Simulation summary

compound, symmetry, theory, elastic Debye temperature θ_D [K]
trigonal SnGe2SeTe2, No. 156, PBE, 207.0
hexagonal ordered LaNi4Al0.5Ga0.5, No. 187, PET-OMat-S (machine-learned potential), 352.6